We ran r²SCAN on ZrO2 in the tetragonal P42/nmc structure with Ho replacing 12.5% of the cations, charge-balanced by vacancies on 3.12% of the O sites (fully relaxed, single Zr28Ho4O62 SQS) (remark: not checked against measurements) and found that its shortest pseudocubic lattice parameter is 5.139 Å, its intermediate edge length of the pseudocubic cell is 5.140 Å and its long-axis lattice parameter of the pseudocubic cell is 5.174 Å.
We ran r2SCAN+rVV10 on Y,H-codoped t-ZrO2 (P42/nmc) with 3.12% Y on the cation sublattice and 1.56% H on the anion sublattice (fully relaxed, single Zr31YO63H SQS) (remark: not checked against measurements) and found that its shortest pseudocubic lattice parameter is 5.088 Å, its intermediate edge length of the pseudocubic cell is 5.088 Å and its long-axis lattice parameter of the pseudocubic cell is 5.202 Å.
When the tetragonal P42/nmc phase of HfO2 with Mg on 3.12% of the cation sublattice, 1.56% of O sites vacant for charge compensation and a further 3.12% vacant without compensation (fully relaxed, single Hf31MgO61 SQS) is calculated with r2SCAN+rVV10 (remark: not checked against measurements; the tetragonal cell is distorted, and is tetragonal only on average; the atoms moved further after the cell was relaxed, which leaves some stress), the shortest pseudocubic lattice parameter is 5.045 Å, the intermediate edge length of the pseudocubic cell is 5.046 Å and the long-axis lattice parameter of the pseudocubic cell is 5.151 Å.
When antipolar orthorhombic (Pbca) Hf0.5Zr0.5O2 (clamped to the polar phase's (101) plane at +3% biaxial strain, in its own lowest orientation, one quasi-random Hf16Zr16O64 cell) is calculated with r2SCAN+rVV10 (remark: not checked against measurements), the shortest pseudocubic lattice parameter is 5.107 Å, the intermediate edge length of the pseudocubic cell is 5.153 Å and the long-axis lattice parameter of the pseudocubic cell is 5.191 Å.
When non-polar orthorhombic (Pbcn) HfO2 with Si on 3.12% of the cation sites and Sn on 3.12% of the cation sites (stress-free, one quasi-random Hf30SiSnO64 cell) is calculated with r2SCAN+rVV10 (remark: not checked against measurements), the shortest pseudocubic lattice parameter is 4.880 Å, the intermediate edge length of the pseudocubic cell is 5.174 Å and the long-axis lattice parameter of the pseudocubic cell is 5.679 Å.
We ran LDA on antipolar orthorhombic (Pbca) Hf0.5Zr0.5O2 with Gd on 12.5% of the cation sites and compensating vacancies on 3.12% of the O sites (clamped to the polar phase's (111) plane at 0% biaxial strain, in its own lowest orientation, one quasi-random Hf14Zr14Gd4O62 cell) (remark: not checked against measurements) and found that its shortest pseudocubic lattice parameter is 5.034 Å, its intermediate edge length of the pseudocubic cell is 5.096 Å and its long-axis lattice parameter of the pseudocubic cell is 5.181 Å.
When antipolar orthorhombic (Pbca) ZrO2 with S on 3.12% of the anion sites (fully relaxed Zr32O62S2 supercell) is calculated with r²SCAN (remark: not checked against measurements), the shortest pseudocubic lattice parameter is 5.073 Å, the intermediate edge length of the pseudocubic cell is 5.124 Å and the long-axis lattice parameter of the pseudocubic cell is 5.311 Å.
When HfO2:Lu (6.25 cat%) in the monoclinic P21/c phase with compensating V_O on 1.56% of sites (in-plane cell vectors of the polar phase's (001) plane scaled by -2% biaxial strain, own orientation of lowest energy, one special quasi-random Hf30Lu2O63 cell) is calculated with r2SCAN+rVV10 (remark: not checked against measurements), the shortest pseudocubic lattice parameter is 4.929 Å, the intermediate edge length of the pseudocubic cell is 5.134 Å and the long-axis lattice parameter of the pseudocubic cell is 5.344 Å.
When polar orthorhombic (Pca21) Hf0.5Zr0.5O2 with N on 3.12% of the anion sites and compensating vacancies on 1.56% of the O sites (clamped to the polar phase's (111) plane at 0% biaxial strain, in its own lowest orientation, one quasi-random Hf16Zr16O61N2 cell) is calculated with r²SCAN (remark: not checked against measurements), the shortest pseudocubic lattice parameter is 5.054 Å, the intermediate edge length of the pseudocubic cell is 5.095 Å and the long-axis lattice parameter of the pseudocubic cell is 5.270 Å.
We ran PBEsol on antipolar o-ZrO2 (Pbca) with 12.5% Al cation substitution compensated by 3.12% vacancies on the O sublattice (in-plane cell vectors of the polar phase's (111) plane scaled by 0% biaxial strain, own orientation of lowest energy, one special quasi-random Zr28Al4O62 cell) (remark: not checked against measurements) and found that its shortest pseudocubic lattice parameter is 4.997 Å, its intermediate edge length of the pseudocubic cell is 5.059 Å and its long-axis lattice parameter of the pseudocubic cell is 5.178 Å.
We ran HSE06 on Sc/P co-doped tetragonal Hf0.5Zr0.5O2 (P42/nmc) with 6.25% Sc and 6.25% P on the cation sites (fully relaxed, single Hf14Zr14Sc2P2O64 SQS) (remark: not checked against measurements; the tetragonal cell is distorted, and is tetragonal only on average) and found that its shortest pseudocubic lattice parameter is 5.074 Å, its intermediate edge length of the pseudocubic cell is 5.100 Å and its long-axis lattice parameter of the pseudocubic cell is 5.184 Å.